Calculated properties

Fe2GeS4 [P-42m, No. 111]; r²SCAN; formation enthalpy -0.50 eV atom⁻¹